Computed values

Within DFT (r2SCAN), an Ta atom inserted into amorphous Al2O3 (charge state +3, averaged over the lowest-energy site in each cell) (remark: this method missed its lab check; a learned potential made the glass) is found to have a nearest-neighbour distance from Ta of 1.93 Å.

The reaction OH* + tBuOH → OtBu* + H2O (surface group's replacement) on OH-covered wurtzite ZnO(0001) with 5.6 bridging OH groups per nm² (cell cross-section 1.08 nm² parallel to the surface) was studied in HSE06-D3(BJ)//r2SCAN+rVV10 (remark: not checked against measurements; the polar slab has an unscreened field; the product isn't quite the equation's), where its reaction energy ΔE, separated reactants → separated products equals -0.05 eV, its product-complex energy relative to the separated reactants (products adsorbed, not yet desorbed) equals -1.34 eV and its product desorption energy equals 1.29 eV.

Within HSE06 (partly with r2SCAN force constants) + T-matrix, the point defect C_O in m-ZrO2 (O_3c site, charge state q = -2) (remark: not checked against measurements; the defect's scattering is probably a little low; a charged defect's resonance can depend on the cell's size; the host's anharmonic force constants fit less well than usual) is found to have a frequency of the lowest phonon-scattering resonance, sharp or broad, determined from scattering phase shifts of 2.9 THz.

Within rev-vdW-DF2, *CH3CH2I → *CH3CHI + *H on CH2CHCHCH2*-precovered Ru(0001), 2.0 CH2CHCHCH2* nm⁻² (1.02 nm² of surface per periodic cell) (remark: not checked against measurements; an adsorbed state may be short-lived) is found to have a reaction energy with each species adsorbed separately of 1.46 eV.

A C atom (bonded to 3 H and Al) of intact adsorbed AlMe2Cl on clean W(110) (surface coverage 0.88 nm⁻²) was studied in RPBE ΔSCF on r2SCAN+rVV10 geometries (remark: not checked against measurements; at best metastable, as a reacted form is lower), where its ΔBE(C 1s) vs. C bonded to 3 H and Al in AlMe2Cl(g) (adsorbate-free surface work function added) equals -1.99 eV.

the aqueous cleavage of the Si-H bond of Si-H on the dimer of a nine-atom cage cut from Si(100) and capped with H (a cluster model of silicon) by acid hydrolysis with H3O⁺ (3 extra explicit H2O, [etchant] = 1 M, direct route, no adduct) was studied in PBE0-D3(BJ)/SMD//B3LYP-D4 (remark: this method missed its lab check; probably too high, as the hydronium must stay beside the bond), where its relative Gibbs energy of the pre-reactive complex (25 °C, separated reactants as zero) equals 32.5 kJ mol⁻¹, its transition-state Gibbs energy with respect to the separated reactants at 25 °C (Si-O bond forming, Si-H bond breaking, hydrogen transfer) equals 163.2 kJ mol⁻¹ and its Gibbs free energy of the product complex relative to the separated reactants at 25 °C equals 2.3 kJ mol⁻¹.

Within HSE06 on r2SCAN geometries, cubic In2O3 (space group Ia-3) in which Pb replaces 3.12% of the In atoms (9.5×10²⁰ cm⁻³) (r2SCAN cell dimensions of the dopant-free crystal, periodic neutral dopants on 6-coordinate sites with O ligands, local point group 2, spin-orbit effects excluded) (remark: not checked against measurements; another form is close in energy, and other methods may prefer it; its carriers are neither clearly free nor bound) is found to have a VBM shift upon doping, with host-core alignment of -0.016 eV, a valence-band-edge spectral weight after doping of 99 % and a Pb-projected weight of the valence-band edge of 0.4 %.

the reaction Ni(CH2CHCH2)(Cp)* → Ni(CH2CHCH2)* + (Cp)* on Al/Ni-terminated NiAl(110) precovered with 3.0 (Cp) per nm² (1.64 nm² of surface per periodic cell) was studied in r2SCAN+rVV10//rev-vdW-DF2 (remark: the same calculation in rev-vdW-DF2 missed its lab check on clean surfaces' barriers; the barrier may be too high, as the path starts above the reactants' lowest state; DFT didn't follow the whole path; the clean surface's cell may differ in width; the clean surface's value is doubtful), where its transition-state energy relative to that on the clean surface, both referenced to the gas phase equals 0.82 eV.

Within PW6B95-D3(BJ)//ωB97X-D3(BJ), the gas-phase protolysis RuOF4 + H2O2 → RuO(OOH)F3 + HF (remark: the same calculation in ωB97M-V missed its lab check on activation energies) is found to have an enthalpic barrier at 298 K from infinitely separated reactants along the singlet reaction path of 1.6 kJ mol⁻¹.

Within r2SCAN+rVV10, monolayer SnSe2 on a polar monolayer of α-In2Se3-type In2Te3 (2×2 on √3×√3 cells, rotated by 30°, the polar layer strained to fit) (remark: not checked against measurements) is found to have a biaxial strain of the α-In2Se3-type In2Te3 layer of 1.89 %, a size of the electrostatic potential jump across an isolated α-In2Se3-type In2Te3 layer strained to this lattice of 0.975 V and a biaxial strain in the SnSe2 layer of 0.00 %.

the reaction Ru(chd)(CO)3* → Ru(chd)(CO)2* + CO* on Al-terminated RuAl(100) precovered with 16.1 H per nm² (1.61 nm² cell, chd: 1,3-cyclohexadiene) was studied in harmonic transition-state theory on rev-vdW-DF2 (remark: this method missed its lab check on clean surfaces' barriers; the saddle has no imaginary mode on a rigid slab; the saddle is mainly another motion than the bond's breaking; may be too fast, as any rise to the separated fragments isn't counted), where its log₁₀ of the forward rate constant kf (s⁻¹) at 200 °C equals 9.1, its log₁₀ of the forward rate constant kf (s⁻¹) at 300 °C equals 9.5, its log₁₀ of the forward rate constant kf (s⁻¹) at 400 °C equals 9.7 and its log10(sr) at 300 °C, with sr the reactive sticking coefficient without blocking by the layer equals 0.0.

the ligand-exchange pathway from Al(CH3)2Cl + BCl3 to Al(CH3)Cl2 + BCl2CH3 in the gas phase was studied in CCSD(T)//ωB97X-D3(BJ) (remark: not checked against measurements), where its enthalpy of reaction at 298 K equals -98.4 kJ mol⁻¹.